Q: What does r2SCAN give for a V_O^0 center in scheelite-type LaAsO4 (O-rich regime)?
A: The unrelaxed formation energy is 3.80 eV and the change of net moment is 0.0 μB.

Q: What does r2SCAN give for a neutral W vacancy in WN (Pm-3m) (W-rich)?
A: The unrelaxed formation energy is 5.03 eV and the change of net moment is 0.0 μB.

Q: What does r2SCAN+rVV10 give for a V_Th^0 center in Th8Co3IrSe4 (R-3m) (18h position, fractional coordinates 0.16, 0.84, 0.1, under thorium-rich conditions)?
A: The unrelaxed formation energy is 3.78 eV and the change of net moment is 0.0 μB.

Q: What does r2SCAN give for a neutral Si vacancy in AlSiCN (P3m1) (Si-rich)?
A: The unrelaxed formation energy is 9.34 eV and the change of net moment is 0.0 μB.